compound	space group	system	method	remark	result
Hg3AgCl8(10-1) surface	P-1, No. 2	-	HSE06, as a correction to r²SCAN+rVV10	-	HSE06 depth of the valence band maximum below the vacuum level 8.07 eV; electron affinity χ of the lowest-energy surface calculated with HSE06 6.43 eV
EuH(100) surface	Fm-3m, No. 225	-	DFT-r2SCAN	-	surface energy 0.53 J/m²
Sr4CaO5	R-3m	-	DFT-HSE06	-	calculated minimum direct energy gap 4.98 eV; bandgap calculated with spin–orbit coupling (SOC) 4.80 eV
GaNbP2O12S	Cc, No. 9	-	DFT-r2SCAN	-	ρ 3.23 g/cc; ΔE vs. competing phases 23 meV/atom; cohesion energy 5.35 eV atom⁻¹
V32C15F	C2	no spin	DFT-r2SCAN	-	volume per atom 10.8 Å³ per atom
YTiSbO6	Pna21	-	derived from HSE06, and from the study of doping limits (r²SCAN, against HSE06's band edges)	-	energy difference between the n-type and p-type doping limits 1.41 eV
CrBi11F36(11-1) surface	C2, No. 5	-	DFT-r2SCAN	perhaps lowered by a distortion	surface energy 0.46 J/m²
MnAg8As7Se16	P-1, No. 2	-	r²SCANh	-	formation energy from the elements -0.16 eV atom⁻¹
Rh2ZrHf	Cmcm, No. 63	-	DFT-r2SCAN	-	magnetization M 0.00 Bohr magnetons per atom
LuPr15I16O80	C2, No. 5	-	DFT-r2SCAN	-	ρ 5.61 g/cc; ΔE vs. competing phases 59 meV/atom
O3-CoNaO2	R-3m, No. 166	-	r²SCAN+rVV10, averaged at 300 K	-	avg. mh* 4.51 m₀
RbAuSe2O8	C2/m, No. 12	-	DFT-r2SCAN	or more	maximum eigenvalue of the hole effective-mass tensor 50 m₀